Pb(IO3)2 (Pbcn) / r2SCAN+rVV10 / electrons per atom (filled shells, Pb 6s) 1.9 / band centre from the valence band top (filled shells, Pb 6s) -4.96 eV / electrons per atom (filled shells, Pb 6p) 0.9 / band centre from the valence band top (filled shells, Pb 6p) -3.28 eV / electrons per atom (filled shells, I 5p) 2.2 / band centre from the valence band top (filled shells, I 5p) -5.18 eV
A15 Nb₃Si (No. 223) / r2SCAN / electrons per atom (filled shells, Nb 4d) 4.3 / band centre from the Fermi level (filled shells, Nb 4d) -1.97 eV / electrons per atom (filled shells, Si 3p) 2.8 / band centre from the Fermi level (filled shells, Si 3p) -3.29 eV
Ba3Cr2O8 (C2) / r2SCAN+U / electrons per atom (filled shells, Ba 5p) 5.9 / band centre from the valence band top (filled shells, Ba 5p) -12.43 eV / electrons per atom (filled shells, Cr 3d) 3.9 / band centre from the valence band top (filled shells, Cr 3d) -5.03 eV / electrons per atom (filled shells, O 2p) 4.9 / band centre from the valence band top (filled shells, O 2p) -4.01 eV
AuCu₄Pd₁₅ (No. 123) / r2SCAN / electrons per atom (filled shells, Pd 4d) 9.3 / band centre from the Fermi level (filled shells, Pd 4d) -2.59 eV / electrons per atom (filled shells, Cu 3d) 9.8 / band centre from the Fermi level (filled shells, Cu 3d) -2.02 eV / electrons per atom (filled shells, Au 5d) 9.7 / band centre from the Fermi level (filled shells, Au 5d) -4.11 eV
Hf2CuAg3 (P4mm) / r2SCAN / electrons per atom (filled shells, Hf 5d) 3.2 / band centre from the Fermi level (filled shells, Hf 5d) -2.64 eV / electrons per atom (filled shells, Cu 3d) 9.7 / band centre from the Fermi level (filled shells, Cu 3d) -3.64 eV / electrons per atom (filled shells, Ag 4d) 9.7 / band centre from the Fermi level (filled shells, Ag 4d) -5.92 eV
Ba4ScNb3O12 (Im-3m) / r2SCAN / electrons per atom (filled shells, Ba 5p) 5.9 / band centre from the Fermi level (filled shells, Ba 5p) -13.74 eV / electrons per atom (filled shells, Sc 3d) 1.3 / band centre from the Fermi level (filled shells, Sc 3d) -5.24 eV / electrons per atom (filled shells, Nb 4d) 2.8 / band centre from the Fermi level (filled shells, Nb 4d) -5.69 eV
GeLa₂NiO₆ (No. 14) / r2SCAN+U / electrons per atom (filled shells, La 5d) 1.1 / band centre from the valence band top (filled shells, La 5d) -2.85 eV / electrons per atom (filled shells, La 4f) 0.2 / band centre from the valence band top (filled shells, La 4f) -1.95 eV / electrons per atom (filled shells, Ni 3d) 8.2 / band centre from the valence band top (filled shells, Ni 3d) -2.66 eV
S₂₇Sb₁₇ (No. 1) / r2SCAN+rVV10 / electrons per atom (filled shells, Sb 5s) 1.8 / band centre from the Fermi level (filled shells, Sb 5s) -8.49 eV / electrons per atom (filled shells, Sb 5p) 2.4 / electrons per atom (filled shells, S 3p) 4.5 / band centre from the Fermi level (filled shells, S 3p) -2.86 eV
B₂CCeRh₂ (No. 139) / r2SCAN / electrons per atom (filled shells, Ce 5d) 1.9 / band centre from the Fermi level (filled shells, Ce 5d) -3.21 eV / electrons per atom (filled shells, Ce 4f) 1.0 / band centre from the Fermi level (filled shells, Ce 4f) -0.84 eV / electrons per atom (filled shells, Rh 4d) 8.1 / band centre from the Fermi level (filled shells, Rh 4d) -2.82 eV
As₂Cr₂O₉Rb₂ (No. 62) / r2SCAN+U / electrons per atom (filled shells, As 4p) 1.2 / band centre from the valence band top (filled shells, As 4p) -5.77 eV / electrons per atom (filled shells, O 2p) 5.0 / band centre from the valence band top (filled shells, O 2p) -3.54 eV
CuGeRhRu (No. 216) / r2SCAN / electrons per atom (filled shells, Ru 4d) 7.6 / band centre from the Fermi level (filled shells, Ru 4d) -2.32 eV / electrons per atom (filled shells, Rh 4d) 8.4 / band centre from the Fermi level (filled shells, Rh 4d) -2.73 eV / electrons per atom (filled shells, Cu 3d) 9.7 / band centre from the Fermi level (filled shells, Cu 3d) -2.81 eV
Ba3SnCl8 (I4/mmm) / r2SCAN+rVV10 / electrons per atom (filled shells, Ba 5p) 6.0 / band centre from the valence band top (filled shells, Ba 5p) -10.94 eV / electrons per atom (filled shells, Sn 5s) 2.0 / band centre from the valence band top (filled shells, Sn 5s) -4.25 eV / electrons per atom (filled shells, Sn 5p) 1.2 / electrons per atom (filled shells, Cl 3p) 5.7
CaMnI4 (C2/m) / r2SCAN+U+rVV10 / electrons per atom (filled shells, Mn 3d) 5.3 / band centre from the valence band top (filled shells, Mn 3d) -3.79 eV / electrons per atom (filled shells, I 5p) 5.6 / band centre from the valence band top (filled shells, I 5p) -1.63 eV
CoScTe (No. 216) / r2SCAN / electrons per atom (filled shells, Te 5p) 4.4 / band centre from the valence band top (filled shells, Te 5p) -4.76 eV
BaRhSi3 (I4mm) / r2SCAN / electrons per atom (filled shells, Ba 5p) 5.9 / band centre from the Fermi level (filled shells, Ba 5p) -12.77 eV / electrons per atom (filled shells, Rh 4d) 8.5 / band centre from the Fermi level (filled shells, Rh 4d) -2.76 eV / electrons per atom (filled shells, Si 3p) 2.9 / band centre from the Fermi level (filled shells, Si 3p) -3.27 eV
NOTi₆ (No. 163) / r2SCAN / electrons per atom (filled shells, Ti 3d) 2.8 / band centre from the Fermi level (filled shells, Ti 3d) -1.42 eV / electrons per atom (filled shells, O 2p) 4.9 / band centre from the Fermi level (filled shells, O 2p) -7.35 eV / electrons per atom (filled shells, N 2p) 4.2 / band centre from the Fermi level (filled shells, N 2p) -5.19 eV
Ag2In (I4/mmm) / r2SCAN / electrons per atom (filled shells, Ag 4d) 9.8 / band centre from the Fermi level (filled shells, Ag 4d) -5.19 eV / electrons per atom (filled shells, In 5s) 1.4 / band centre from the Fermi level (filled shells, In 5s) -5.71 eV / electrons per atom (filled shells, In 5p) 2.5 / band centre from the Fermi level (filled shells, In 5p) -3.39 eV
C₁₅H₁₄N₂O₂ (No. 7) / r2SCAN+rVV10 / electrons per atom (filled shells, N 2p) 3.5 / band centre from the valence band top (filled shells, N 2p) -3.93 eV
Zr3Ir2CuGa2Al (Amm2) / r2SCAN / electrons per atom (filled shells, Ga 4s) 1.2 / band centre from the Fermi level (filled shells, Ga 4s) -7.08 eV / electrons per atom (filled shells, Ga 4p) 2.4 / band centre from the Fermi level (filled shells, Ga 4p) -3.24 eV / electrons per atom (filled shells, Al 3p) 2.4 / band centre from the Fermi level (filled shells, Al 3p) -3.33 eV
CaPb2US6 (P21/c) / r2SCAN+rVV10 / electrons per atom (filled shells, S 3p) 4.6 / band centre from the valence band top (filled shells, S 3p) -1.79 eV
Rb2U2TiSe6 (C2/m) / r2SCAN+rVV10 / electrons per atom (filled shells, Rb 4p) 6.0 / band centre from the Fermi level (filled shells, Rb 4p) -12.08 eV / electrons per atom (filled shells, U 6d) 2.3 / electrons per atom (filled shells, U 5f) 3.0 / band centre from the Fermi level (filled shells, U 5f) -0.93 eV / electrons per atom (filled shells, Ti 3d) 2.6
La₄PPd₁₂ (No. 107) / r2SCAN / electrons per atom (filled shells, P 3p) 3.7 / band centre from the Fermi level (filled shells, P 3p) -4.87 eV
AlBaMg₂Pt (No. 123) / r2SCAN / electrons per atom (filled shells, Ba 5p) 6.0 / band centre from the Fermi level (filled shells, Ba 5p) -14.30 eV / electrons per atom (filled shells, Pt 5d) 9.3 / band centre from the Fermi level (filled shells, Pt 5d) -4.11 eV / electrons per atom (filled shells, Al 3p) 2.9 / band centre from the Fermi level (filled shells, Al 3p) -2.50 eV
Cs₄NpSe₈Y₃ (No. 166) / r2SCAN+rVV10 / electrons per atom (filled shells, Cs 5p) 6.0 / band centre from the valence band top (filled shells, Cs 5p) -9.48 eV / electrons per atom (filled shells, Y 4d) 1.7 / electrons per atom (filled shells, Np 6d) 1.9 / electrons per atom (filled shells, Np 5f) 4.2 / band centre from the valence band top (filled shells, Np 5f) -0.41 eV
NiZnSb (F-43m) / r2SCAN / electrons per atom (filled shells, Sb 5p) 4.0 / band centre from the Fermi level (filled shells, Sb 5p) -3.83 eV
InLaNi₂ (No. 51) / r2SCAN / electrons per atom (filled shells, In 5s) 1.2 / band centre from the Fermi level (filled shells, In 5s) -5.90 eV / electrons per atom (filled shells, In 5p) 2.1 / band centre from the Fermi level (filled shells, In 5p) -2.40 eV
RbLu2CuSe3S (Cmcm) / r2SCAN / electrons per atom (filled shells, Rb 4p) 6.0 / band centre from the valence band top (filled shells, Rb 4p) -10.76 eV / electrons per atom (filled shells, Lu 5d) 1.9 / electrons per atom (filled shells, Lu 4f) 14 / band centre from the valence band top (filled shells, Lu 4f) -5.07 eV / electrons per atom (filled shells, Cu 3d) 9.7
ThBi2 (P4/nmm) / r2SCAN+rVV10 / electrons per atom (filled shells, Th 6d) 2.7 / electrons per atom (filled shells, Th 5f) 0.5 / band centre from the Fermi level (filled shells, Th 5f) -1.18 eV / electrons per atom (filled shells, Bi 6s) 1.7 / band centre from the Fermi level (filled shells, Bi 6s) -10.62 eV / electrons per atom (filled shells, Bi 6p) 3.3
Zr3Pd4Zn4 (Immm) / r2SCAN / electrons per atom (filled shells, Zr 4d) 3.2 / band centre from the Fermi level (filled shells, Zr 4d) -2.02 eV / electrons per atom (filled shells, Pd 4d) 9.3 / band centre from the Fermi level (filled shells, Pd 4d) -3.38 eV / electrons per atom (filled shells, Zn 3d) 10 / band centre from the Fermi level (filled shells, Zn 3d) -7.38 eV
AuI₆InRb₂ (No. 1) / r2SCAN+rVV10 / electrons per atom (filled shells, In 5p) 1.7 / electrons per atom (filled shells, I 5p) 5.4 / band centre from the valence band top (filled shells, I 5p) -1.72 eV
Al₂Ba₃InO₈ (No. 12) / r2SCAN / electrons per atom (filled shells, Al 3p) 0.7 / band centre from the valence band top (filled shells, Al 3p) -2.49 eV / electrons per atom (filled shells, O 2p) 5.2 / band centre from the valence band top (filled shells, O 2p) -1.48 eV
Au₂LaSn (No. 194) / r2SCAN / electrons per atom (filled shells, La 5d) 2.2 / band centre from the Fermi level (filled shells, La 5d) -2.66 eV / electrons per atom (filled shells, La 4f) 0.2 / band centre from the Fermi level (filled shells, La 4f) -2.27 eV / electrons per atom (filled shells, Au 5d) 9.6 / band centre from the Fermi level (filled shells, Au 5d) -4.61 eV